Relaxed structures from a DFT study of interstitial O near the interface of Al2SiO5 on GaN(0001)

They can include metastable forms and reference structures, such as a clean host or a free molecule. Learned potentials proposed many of the starting structures, and made any amorphous part.

A periodic cell (Al30Ga75H4N75O77Si15, charge +2, net moment 2 μB), relaxed in HSE06:
276
Lattice="11.4785 0 0 -0.4415 11.47 0 0.5053 -0.5656 23.5528" pbc="T T T"
N 3.585 0.92 0.049
N 0.44 1.657 0.044
N 2.627 3.88 0.092
N 8.156 5.533 0.077
N 10.276 7.848 0.051
N 0.999 10.14 0.054
N 9.402 10.92 0.06
N 4.513 6.117 0.402
Ga 8.458 0.741 0.491
Ga 5.393 1.46 0.513
Ga 3.413 7.666 0.537
Ga 10.666 3 0.629
Ga 7.56 3.735 0.558
Ga 1.41 5.263 0.622
Ga 9.944 5.993 0.616
Ga 5.878 9.84 0.555
Ga 2.813 10.576 0.601
Ga 2.187 2.131 0.706
Ga 4.381 4.223 0.709
Ga 7.061 6.971 0.667
Ga 0.538 8.356 0.658
Ga 8.993 9.156 0.703
Ga -0.329 11.392 0.722
N 8.47 0.685 2.475
N 5.394 1.427 2.492
N 7.589 3.74 2.522
N 5.849 9.862 2.524
N 2.277 2.173 2.627
N 10.688 2.979 2.58
N 4.486 4.438 2.625
N 1.444 5.295 2.577
N 9.836 6.041 2.568
N 6.736 6.824 2.558
O 3.58 7.593 2.589
N 0.572 8.332 2.588
N 8.952 9.103 2.621
N 2.757 10.603 2.561
N -0.346 11.372 2.636
Ga 6.727 0.184 3.184
Ga 3.638 0.925 3.222
Ga 8.912 2.464 3.181
Ga 5.853 3.188 3.214
Ga 11.137 4.753 3.226
Ga 8.065 5.508 3.201
Ga 4.999 6.219 3.163
Ga 10.264 7.819 3.245
Ga 7.172 8.61 3.237
Ga 4.106 9.428 3.236
Ga 9.351 10.902 3.238
Ga 0.511 1.692 3.27
Ga 2.714 3.964 3.256
Ga 1.793 7.034 3.292
Ga 0.997 10.12 3.259
N 6.719 0.173 5.134
N 8.922 2.46 5.13
N 5.837 3.22 5.148
N 8.045 5.522 5.14
N 4.943 6.29 5.094
N 3.629 0.923 5.167
N 0.532 1.69 5.203
N 2.73 3.98 5.184
N 11.143 4.757 5.16
N 1.87 7.058 5.19
N 10.269 7.827 5.178
N 7.159 8.59 5.164
N 4.073 9.344 5.151
N 0.988 10.117 5.192
N 9.362 10.886 5.173
Ga 11.568 -0.093 5.85
Ga 8.482 0.688 5.808
Ga 5.391 1.443 5.804
Ga 2.302 2.194 5.841
Ga 10.682 2.972 5.805
Ga 7.603 3.73 5.788
Ga 4.507 4.5 5.785
Ga 1.421 5.26 5.83
Ga 9.817 6.035 5.792
Ga 6.71 6.796 5.78
Ga 3.647 7.56 5.812
Ga 8.929 9.099 5.817
Ga 5.838 9.865 5.817
Ga 2.747 10.617 5.849
Ga 0.548 8.346 5.854
N 8.492 0.684 7.747
N 5.378 1.455 7.737
N 10.692 2.974 7.743
N 7.599 3.73 7.726
N 4.498 4.511 7.724
N 9.826 6.036 7.723
N 6.697 6.792 7.715
N 3.642 7.558 7.741
N 11.564 -0.101 7.801
N 2.3 2.197 7.792
N 1.428 5.273 7.756
N 0.563 8.354 7.789
N 8.927 9.089 7.755
N 5.821 9.863 7.752
N 2.744 10.608 7.795
Ga 8.046 5.53 8.32
Ga 6.714 0.192 8.363
Ga 3.637 0.917 8.429
Ga 0.516 1.693 8.41
Ga 8.932 2.47 8.389
Ga 5.819 3.245 8.372
Ga 2.748 4 8.406
Ga 11.143 4.755 8.375
Ga 4.941 6.276 8.415
Ga 1.884 7.056 8.407
Ga 10.269 7.819 8.383
Ga 7.151 8.573 8.375
Ga 4.065 9.322 8.446
Ga 9.344 10.865 8.437
Ga 0.984 10.135 8.493
N 8.066 5.544 10.238
N 6.705 0.221 10.278
N 8.943 2.487 10.34
N 5.808 3.263 10.311
N 11.158 4.751 10.314
N 1.888 7.053 10.331
N 10.301 7.808 10.312
N 7.137 8.562 10.306
N 3.633 0.913 10.386
N 0.496 1.69 10.365
N 2.732 4.002 10.364
N 4.933 6.256 10.361
N 4.062 9.295 10.392
N 9.304 10.856 10.404
N 0.973 10.167 10.496
Ga 5.398 1.464 10.944
Ga 2.28 2.201 10.895
Ga 7.592 3.791 10.861
Ga 9.822 6.035 10.864
Ga 6.712 6.772 10.9
Ga 5.84 9.877 10.909
Ga 8.435 0.71 10.968
Ga 10.693 3.003 10.989
Ga 4.492 4.503 11.046
Ga 1.422 5.297 10.967
Ga 0.575 8.32 10.962
Ga 8.903 9.018 11.009
Ga 11.478 -0.066 11.057
Ga 3.631 7.516 11.12
Ga 2.808 10.593 11.127
H 9.023 8.685 12.499
O 6.015 10.319 12.619
O 7.568 3.822 12.705
O 9.78 5.663 12.702
O 6.833 6.398 12.681
O 8.341 1.072 12.831
O 5.45 1.818 12.801
O 2.23 2.075 12.753
O 0.953 8.192 12.773
O 11.077 0.372 12.903
O 11.102 3.156 12.886
O 4.147 4.159 12.906
O 1.161 5.463 12.858
O 3.549 7.066 12.892
O 3.286 10.493 12.897
Al 7.11 2.253 13.409
Al 0.607 1.773 13.518
Al 11.126 4.83 13.495
Al 8.184 5.426 13.509
Al 3.86 2.242 13.598
Al 2.126 6.666 13.782
Al 9.499 0.177 13.887
O 8.135 10.088 14.049
Si 6.449 10.067 14.109
Si 0.545 8.831 14.202
Al 6.349 7.041 14.285
Si 4.259 4.775 14.43
Si 2.856 10.822 14.396
O 10.489 8.885 14.504
O 1.328 10.213 14.465
O 8.124 7.03 14.611
O 5.942 8.643 14.645
O 3.457 0.922 14.687
O 5.533 5.61 14.84
O 8.75 4.482 14.887
Al 8.829 8.623 14.867
O 7.14 2.381 15.081
O 4.091 3.26 15.122
O 2.916 5.495 15.08
O 1.15 7.547 15.09
O 6.467 -0.289 15.164
O 0.772 1.715 15.188
O 11.182 5.256 15.271
O 9.721 0.749 15.465
O 3.542 10.295 15.851
Si 9.757 4.771 16.035
Al 0.091 6.773 16.434
O 8.612 9.152 16.469
Al 5.595 -0.382 16.639
Al 1.065 0.864 16.594
Si 6.687 2.435 16.564
Al 3.662 2.363 16.691
O 5.326 1.517 16.837
O 10.072 3.398 16.897
Al 2.711 5.009 16.911
O 0.761 10.613 16.913
Al 9.487 1.361 17
O 1.688 3.522 16.973
O 9.698 6.13 16.962
O 6.592 3.888 17.203
O 2.691 1.003 17.315
O 1.456 6.188 17.42
O 11.166 8.161 17.423
Al 2.643 10.658 17.396
O 7.786 1.634 17.545
O 3.895 6.661 17.606
Al 11.665 3.261 17.742
O 3.961 3.878 17.702
O 6.724 6.853 17.663
O 6.525 10.134 17.77
O 11.273 1.405 17.898
Si 8.131 9.695 17.852
Si 0.392 9.44 17.988
O 9.352 -0.288 18.23
Al 8.435 6.778 18.194
O 2.022 9.069 18.209
O 4.202 10.82 18.212
Si 5.313 6.965 18.397
Al 2.428 7.335 18.407
Al 5.509 4.068 18.53
O 8.415 8.46 18.887
Al 10.73 0.146 19.246
O 11.289 4.111 19.223
Al 5.427 10.081 19.209
O 11.238 10.203 19.23
O 8.791 5.348 19.277
O 4.944 8.314 19.252
Al 7.494 1.753 19.375
O 5.387 5.626 19.425
O 9.108 2.582 19.519
O 6.136 2.833 19.636
Si 9.719 4.129 19.685
O 7.044 0.109 19.962
O 2.189 6.928 20.029
O 10.662 0.911 20.895
O 5.356 10.021 21.088
Al 5.749 5.947 21.18
O 6.413 7.564 21.223
O 1.768 -0.372 21.323
O 1.39 2.56 21.289
O 10.082 3.858 21.318
O 2.357 4.704 21.339
O 9.427 7.306 21.282
O 8.067 9.942 21.324
O 7.601 1.978 21.363
O 4.566 2.489 21.446
O 2.941 9.001 21.411
Al 9.398 2.165 21.505
Si 6.165 2.897 21.495
Al 0.452 4.225 21.524
O 6.534 4.46 21.503
O 0.345 6.038 21.457
Si 2.446 6.332 21.483
Al 4.63 8.43 21.502
O 0.262 8.646 21.457
Si 6.746 10.835 21.465
O 4.117 6.636 21.594
Al 7.991 8.213 21.583
Al 0.808 0.98 21.736
Al 3.024 3.15 21.788
Si 10.906 7.314 21.844
Si 1.537 9.592 21.826
H 4.041 0.375 22.583
H 8.633 4.997 22.612
H 9.906 10.28 22.596
N 7.172 -0.35 23.257
N 5.979 5.99 23.273
N 9.44 1.946 23.417
N 6.293 2.682 23.444
N 2.247 6.525 23.372
N 11.706 4.157 23.492
N 7.824 8.145 23.529
N 4.639 8.73 23.527

A periodic cell (Al30Ga75H4N75O77Si15), relaxed in HSE06:
276
Lattice="11.4785 0 0 -0.4415 11.47 0 0.5053 -0.5656 23.5528" pbc="T T T"
N 3.595 0.893 0.048
N 5.059 6.266 -0.001
N 10.175 7.871 0.043
N 0.958 10.242 0.041
N 0.454 1.703 0.061
N 2.724 3.885 0.117
N 8.111 5.546 0.093
N 7.191 8.637 0.071
N 9.353 10.896 0.093
O 2.24 6.694 0.316
Ga 8.434 0.74 0.513
Ga 5.372 1.508 0.517
Ga 7.57 3.74 0.555
Ga 4.521 4.514 0.598
Ga 9.894 6.038 0.632
Ga 6.762 6.824 0.642
Ga 0.427 8.479 0.61
Ga 5.828 9.877 0.589
Ga 2.785 10.54 0.621
Ga 2.251 2.136 0.701
Ga 10.659 3.02 0.65
Ga 3.879 7.549 0.701
Ga 8.887 9.112 0.729
Ga -0.371 11.439 0.725
Ga 1.418 5.068 0.786
N 8.464 0.694 2.497
N 5.392 1.449 2.499
N 7.6 3.744 2.529
N 0.565 8.33 2.542
N 2.293 2.175 2.633
N 10.684 2.98 2.603
N 4.514 4.5 2.577
N 9.84 6.04 2.592
N 6.744 6.811 2.603
N 3.68 7.568 2.635
N 8.946 9.106 2.649
N 5.846 9.892 2.556
N 2.757 10.607 2.581
N -0.353 11.385 2.644
N 1.428 5.238 2.687
Ga 6.715 0.196 3.192
Ga 3.644 0.915 3.218
Ga 8.908 2.469 3.188
Ga 5.839 3.228 3.181
Ga 8.06 5.525 3.2
Ga 4.985 6.269 3.233
Ga 1.895 7.055 3.202
Ga 10.279 7.821 3.234
Ga 7.158 8.599 3.224
Ga 4.092 9.359 3.235
Ga 0.997 10.111 3.237
Ga 9.346 10.903 3.237
Ga 0.525 1.702 3.267
Ga 2.776 3.963 3.253
Ga 11.127 4.755 3.266
N 8.926 2.463 5.145
N 5.84 3.227 5.14
N 6.722 0.184 5.151
N 3.634 0.927 5.175
N 0.539 1.695 5.212
N 2.758 3.977 5.197
N 11.139 4.754 5.199
N 8.054 5.524 5.158
N 4.961 6.28 5.176
N 1.872 7.063 5.166
N 10.274 7.831 5.182
N 7.159 8.595 5.176
N 4.077 9.358 5.183
N 0.988 10.118 5.186
N 9.364 10.892 5.182
Ga 11.574 -0.093 5.838
Ga 8.484 0.691 5.808
Ga 5.394 1.454 5.796
Ga 2.312 2.2 5.837
Ga 10.687 2.971 5.811
Ga 7.603 3.736 5.782
Ga 4.523 4.501 5.806
Ga 1.438 5.273 5.799
Ga 9.82 6.041 5.795
Ga 6.721 6.801 5.793
Ga 3.644 7.564 5.803
Ga 0.563 8.338 5.83
Ga 8.93 9.101 5.804
Ga 5.837 9.869 5.814
Ga 2.752 10.618 5.838
N 5.383 1.461 7.742
N 7.603 3.733 7.734
N 1.439 5.275 7.748
N 9.831 6.04 7.734
N 6.709 6.799 7.739
N 11.567 -0.097 7.802
N 8.497 0.688 7.756
N 2.305 2.2 7.8
N 10.697 2.974 7.756
N 4.508 4.508 7.751
N 3.646 7.561 7.75
N 0.57 8.356 7.784
N 8.932 9.094 7.757
N 5.829 9.869 7.763
N 2.746 10.615 7.799
Ga 8.054 5.533 8.322
Ga 6.717 0.197 8.359
Ga 3.642 0.921 8.424
Ga 0.523 1.693 8.406
Ga 8.936 2.473 8.388
Ga 5.826 3.245 8.38
Ga 2.752 4.004 8.402
Ga 11.155 4.76 8.363
Ga 4.946 6.282 8.412
Ga 1.89 7.057 8.395
Ga 10.276 7.825 8.371
Ga 7.158 8.581 8.376
Ga 4.069 9.325 8.435
Ga 9.35 10.868 8.433
Ga 0.989 10.136 8.48
N 8.073 5.546 10.246
N 6.71 0.227 10.28
N 8.949 2.491 10.345
N 5.816 3.264 10.323
N 11.167 4.755 10.313
N 1.894 7.053 10.325
N 10.307 7.812 10.305
N 7.142 8.569 10.313
N 3.639 0.916 10.39
N 0.503 1.692 10.367
N 2.739 4.005 10.369
N 4.94 6.258 10.369
N 4.068 9.297 10.386
N 9.308 10.859 10.412
N 0.976 10.171 10.491
Ga 5.403 1.466 10.95
Ga 2.287 2.205 10.893
Ga 7.599 3.794 10.864
Ga 9.831 6.04 10.858
Ga 6.719 6.777 10.898
Ga 0.581 8.322 10.945
Ga 5.842 9.883 10.906
Ga 8.438 0.716 10.97
Ga 10.7 3.007 10.981
Ga 4.499 4.506 11.049
Ga 1.43 5.301 10.963
Ga 8.91 9.018 11.009
Ga 11.484 -0.063 11.054
Ga 3.635 7.521 11.115
Ga 2.812 10.592 11.116
H 9.026 8.646 12.491
O 5.995 10.343 12.616
O 7.571 3.832 12.71
O 9.789 5.67 12.701
O 6.847 6.41 12.684
O 0.958 8.186 12.75
O 8.341 1.092 12.836
O 5.451 1.823 12.807
O 2.231 2.095 12.752
O 11.081 0.383 12.903
O 11.102 3.161 12.884
O 4.16 4.16 12.919
O 1.177 5.455 12.861
O 3.557 7.072 12.889
O 3.292 10.464 12.883
Al 7.107 2.267 13.421
Al 0.612 1.782 13.515
Al 11.134 4.833 13.49
Al 8.192 5.434 13.51
Al 3.861 2.244 13.609
Al 2.149 6.649 13.789
Al 9.499 0.194 13.888
O 8.14 10.101 13.994
Si 6.455 10.082 14.097
Si 0.551 8.818 14.179
Al 6.363 7.047 14.288
Si 4.281 4.767 14.446
O 1.338 10.195 14.445
Si 2.866 10.806 14.38
O 10.494 8.887 14.464
O 8.135 7.046 14.617
O 5.954 8.652 14.626
O 3.446 0.904 14.654
O 5.557 5.608 14.839
Al 8.836 8.646 14.843
O 8.744 4.492 14.888
O 7.106 2.41 15.09
O 4.094 3.256 15.139
O 2.949 5.504 15.092
O 1.149 7.532 15.066
O 6.483 -0.283 15.165
O 0.775 1.725 15.186
O 11.182 5.247 15.262
O 9.713 0.765 15.464
O 3.557 10.289 15.833
Si 9.758 4.758 16.036
Al 0.091 6.752 16.42
O 8.619 9.276 16.4
Al 1.072 0.852 16.578
Si 6.672 2.442 16.584
Al 5.621 -0.38 16.652
Al 3.649 2.393 16.744
O 5.313 1.517 16.842
O 10.096 3.366 16.849
Al 2.765 5.022 16.949
O 0.768 10.606 16.871
Al 9.489 1.366 17.013
O 1.747 3.51 16.966
O 9.705 6.108 16.97
O 6.584 3.888 17.234
O 2.696 0.994 17.305
O 1.475 6.187 17.377
O 11.17 8.164 17.365
Al 2.659 10.655 17.377
O 7.775 1.619 17.532
Al 11.694 3.241 17.703
O 3.914 6.61 17.671
O 3.991 3.879 17.752
O 6.726 6.766 17.758
Si 8.142 9.713 17.821
O 6.53 10.14 17.764
O 11.301 1.391 17.879
Si 0.395 9.435 17.945
O 2.03 9.069 18.149
O 9.359 -0.27 18.238
O 4.21 10.806 18.206
Al 8.445 6.732 18.256
Al 2.43 7.345 18.363
Si 5.328 6.901 18.524
Al 5.542 4.085 18.606
O 8.448 8.455 18.795
O 11.301 4.074 19.162
Al 5.432 10.066 19.223
O 11.243 10.189 19.188
Al 10.751 0.144 19.252
O 8.836 5.309 19.296
O 4.971 8.309 19.259
Al 7.525 1.729 19.386
O 9.141 2.543 19.47
O 5.368 5.591 19.561
O 6.195 2.826 19.654
Si 9.763 4.086 19.694
O 7.038 0.089 19.96
O 2.039 6.969 19.955
O 10.682 0.898 20.901
O 5.337 10.028 21.101
O 1.707 -0.357 21.288
O 1.412 2.612 21.329
O 10.112 3.762 21.315
O 11.458 5.962 21.292
O 9.319 7.433 21.279
O 2.933 9.108 21.333
O 7.637 1.944 21.358
O 4.597 2.726 21.416
O 2.278 4.798 21.376
Si 2.448 6.432 21.375
O 6.322 7.529 21.37
O 8.013 9.917 21.363
Al 9.418 2.117 21.53
Si 6.239 2.958 21.511
O 6.728 4.49 21.503
Al 5.692 5.885 21.518
O 4.061 6.677 21.526
O 0.252 8.616 21.476
Si 6.718 10.844 21.486
Al 0.431 4.286 21.598
Al 4.585 8.451 21.575
Al 7.876 8.207 21.727
Al 0.829 1.024 21.751
Al 3.025 3.264 21.819
Si 10.804 7.311 21.818
Si 1.51 9.61 21.812
H 4.041 0.32 22.583
H 8.578 4.995 22.627
H 9.864 10.254 22.629
N 1.935 6.904 22.958
N 7.151 -0.327 23.276
N 9.452 1.934 23.438
N 6.314 2.695 23.426
N 11.71 4.204 23.548
N 4.607 8.729 23.538

A periodic cell (Al30Ga75H4N75O77Si15, charge -1, net moment 1 μB), relaxed in HSE06:
276
Lattice="11.4785 0 0 -0.4415 11.47 0 0.5053 -0.5656 23.5528" pbc="T T T"
N 11.196 4.776 0.045
N 4.959 6.297 0.027
N 4.096 9.323 0.012
N 3.597 0.928 0.052
N 0.473 1.691 0.099
N 8.077 5.538 0.115
N 10.26 7.817 0.076
N 7.201 8.594 0.117
N 0.995 10.169 0.116
N 9.386 10.86 0.118
N 2.697 3.945 0.179
Ga 8.474 0.707 0.517
Ga 5.395 1.504 0.476
Ga 7.579 3.722 0.561
Ga 4.501 4.524 0.628
Ga 0.605 8.305 0.603
Ga 5.845 9.859 0.603
Ga 2.248 2.168 0.727
Ga 10.692 3.009 0.686
Ga 9.861 6.024 0.669
Ga 6.702 6.803 0.667
O 1.98 6.935 0.677
Ga 3.743 7.559 0.735
Ga 8.94 9.065 0.738
Ga 2.779 10.578 0.651
Ga -0.322 11.388 0.726
Ga 1.416 5.177 0.837
N 8.473 0.684 2.505
N 5.402 1.448 2.483
N 7.602 3.734 2.541
N 10.687 2.974 2.635
N 4.514 4.501 2.605
N 9.828 6.032 2.627
N 6.734 6.797 2.627
N 0.546 8.336 2.623
N 5.853 9.892 2.568
N 2.766 10.615 2.614
N 2.301 2.174 2.659
N 3.697 7.586 2.693
N 8.944 9.093 2.664
N -0.348 11.385 2.665
N 1.415 5.218 2.759
Ga 6.721 0.196 3.188
Ga 3.655 0.918 3.225
Ga 8.91 2.458 3.194
Ga 5.84 3.222 3.181
Ga 8.053 5.516 3.215
Ga 1.889 7.06 3.201
Ga 7.16 8.591 3.225
Ga 0.993 10.103 3.248
Ga 9.355 10.891 3.236
Ga 0.53 1.692 3.278
Ga 2.77 3.961 3.275
Ga 11.119 4.747 3.295
Ga 4.977 6.274 3.256
Ga 10.284 7.82 3.257
Ga 4.1 9.369 3.257
N 5.841 3.222 5.148
N 6.724 0.183 5.156
N 3.64 0.93 5.188
N 0.54 1.694 5.229
N 8.925 2.458 5.157
N 2.76 3.973 5.222
N 11.13 4.75 5.23
N 8.047 5.519 5.176
N 4.961 6.277 5.202
N 1.874 7.061 5.193
N 10.264 7.826 5.212
N 7.156 8.592 5.185
N 4.081 9.364 5.209
N 0.991 10.123 5.21
N 9.363 10.889 5.191
Ga 11.573 -0.095 5.841
Ga 8.485 0.686 5.811
Ga 5.398 1.451 5.801
Ga 2.313 2.197 5.842
Ga 10.684 2.966 5.82
Ga 7.602 3.731 5.787
Ga 4.524 4.497 5.813
Ga 1.437 5.275 5.801
Ga 9.813 6.039 5.806
Ga 6.718 6.802 5.802
Ga 3.641 7.566 5.808
Ga 0.562 8.337 5.829
Ga 8.925 9.099 5.81
Ga 5.84 9.87 5.821
Ga 2.752 10.622 5.845
N 5.386 1.459 7.75
N 7.601 3.73 7.742
N 9.825 6.039 7.747
N 11.561 -0.097 7.81
N 8.493 0.687 7.763
N 2.303 2.198 7.809
N 10.693 2.97 7.768
N 4.509 4.506 7.761
N 1.436 5.274 7.756
N 6.709 6.802 7.751
N 3.646 7.565 7.76
N 0.565 8.359 7.79
N 8.925 9.098 7.767
N 5.831 9.872 7.774
N 2.746 10.618 7.81
Ga 8.049 5.53 8.325
Ga 6.718 0.196 8.37
Ga 3.643 0.923 8.425
Ga 0.521 1.691 8.408
Ga 8.932 2.47 8.393
Ga 5.826 3.242 8.382
Ga 2.75 4.004 8.397
Ga 11.151 4.759 8.36
Ga 4.944 6.284 8.41
Ga 1.887 7.06 8.385
Ga 10.27 7.827 8.365
Ga 7.156 8.584 8.386
Ga 4.071 9.329 8.436
Ga 9.345 10.869 8.437
Ga 0.986 10.138 8.474
N 8.066 5.543 10.249
N 6.71 0.227 10.294
N 5.815 3.261 10.324
N 11.162 4.755 10.31
N 1.889 7.059 10.316
N 10.296 7.812 10.299
N 7.139 8.573 10.327
N 3.64 0.924 10.389
N 0.502 1.691 10.371
N 8.944 2.489 10.353
N 2.736 4.008 10.364
N 4.936 6.262 10.368
N 4.069 9.304 10.39
N 9.302 10.861 10.415
N 0.972 10.177 10.486
Ga 9.825 6.04 10.848
Ga 2.286 2.209 10.887
Ga 7.595 3.791 10.869
Ga 1.428 5.307 10.943
Ga 6.714 6.779 10.896
Ga 0.57 8.327 10.924
Ga 5.839 9.887 10.924
Ga 8.437 0.716 10.987
Ga 5.403 1.467 10.956
Ga 10.698 3.007 10.973
Ga 4.497 4.506 11.031
Ga 8.91 9.021 11.015
Ga 11.478 -0.064 11.053
Ga 3.628 7.527 11.102
Ga 2.807 10.601 11.102
H 9.055 8.67 12.498
O 6.002 10.345 12.638
O 2.233 2.096 12.748
O 7.561 3.83 12.714
O 9.78 5.663 12.69
O 6.848 6.415 12.68
O 0.903 8.195 12.727
O 5.457 1.817 12.814
O 1.173 5.463 12.835
O 11.067 0.38 12.9
O 8.34 1.094 12.856
O 11.104 3.159 12.874
O 4.175 4.153 12.894
O 3.541 7.102 12.877
O 3.312 10.523 12.863
Al 7.107 2.27 13.442
Al 0.609 1.775 13.498
Al 11.137 4.835 13.46
Al 8.187 5.434 13.504
Al 3.866 2.248 13.599
Al 2.147 6.645 13.776
Al 9.497 0.194 13.911
O 8.143 10.095 14.008
Si 6.461 10.074 14.118
Si 0.539 8.832 14.161
Al 6.37 7.049 14.285
Si 4.292 4.763 14.416
O 1.34 10.21 14.383
Si 2.863 10.827 14.359
O 10.493 8.911 14.512
O 8.14 7.053 14.608
O 5.944 8.645 14.633
O 3.443 0.925 14.668
O 5.564 5.605 14.818
O 8.708 4.494 14.889
Al 8.833 8.65 14.875
O 2.943 5.481 15.024
O 1.148 7.547 15.036
O 7.085 2.403 15.114
O 4.109 3.261 15.124
O 6.508 -0.305 15.208
O 0.756 1.674 15.162
O 11.167 5.246 15.218
O 9.693 0.749 15.495
O 3.553 10.287 15.796
Si 9.755 4.747 16.01
Al 0.078 6.742 16.384
O 8.53 9.256 16.425
Al 1.026 0.795 16.556
Si 6.651 2.427 16.612
Al 5.611 -0.354 16.669
Al 3.592 2.354 16.701
O 5.284 1.496 16.84
O 10.11 3.352 16.794
O 0.753 10.547 16.794
O 1.754 3.464 16.851
Al 2.772 4.972 16.882
O 9.714 6.099 16.939
Al 9.472 1.347 17.056
O 1.505 6.173 17.24
O 2.656 0.949 17.283
O 6.518 3.865 17.267
Al 2.632 10.631 17.325
O 11.152 8.134 17.36
O 3.974 6.491 17.453
O 7.753 1.612 17.564
Al 11.711 3.215 17.629
O 3.93 3.797 17.762
O 6.767 6.714 17.757
O 11.309 1.375 17.857
Si 0.399 9.406 17.91
Si 8.147 9.701 17.876
O 6.532 10.15 17.886
O 2.042 9.028 18.065
O 9.398 -0.297 18.233
Al 2.539 7.325 18.159
O 4.177 10.769 18.174
Al 8.48 6.708 18.262
Si 5.318 6.78 18.416
Al 5.456 4.007 18.637
O 8.481 8.425 18.819
O 11.371 4.098 19.065
O 4.827 8.176 19.079
Al 5.294 9.855 19.145
O 11.307 10.221 19.136
Al 10.771 0.141 19.276
O 8.903 5.295 19.276
O 9.245 2.56 19.354
Al 7.615 1.836 19.458
O 5.27 5.55 19.522
Si 9.858 4.084 19.644
O 6.181 2.806 19.692
O 2.182 6.737 19.675
O 7.439 0.245 20.167
O 10.72 0.922 20.91
O 5.483 10.005 20.938
Si 2.395 6.475 21.195
O 3.053 9.377 21.216
O 10.205 3.759 21.268
O 11.516 5.99 21.258
O 1.635 -0.482 21.415
O 7.759 2.293 21.373
O 1.453 2.616 21.381
O 4.609 2.949 21.44
O 9.261 7.206 21.395
O 6.254 7.561 21.375
O 11.418 8.776 21.412
O 8.105 9.774 21.424
Si 6.273 3.091 21.531
O 6.703 4.636 21.505
O 2.243 4.88 21.537
Si 6.865 10.77 21.462
Al 9.494 2.143 21.586
Al 5.584 5.942 21.553
O 3.974 6.763 21.561
Al 4.559 8.539 21.637
Al 0.443 4.31 21.678
Al 0.885 0.981 21.779
Si 10.795 7.313 21.833
Al 7.865 8.093 21.776
Si 1.518 9.399 21.834
Al 3.019 3.332 21.889
N 1.678 7.597 22.23
H 3.993 0.297 22.592
H 8.547 5.022 22.649
H 9.932 10.192 22.656
N 7.19 -0.35 23.249
N 6.311 2.723 23.43
N 9.483 1.922 23.475
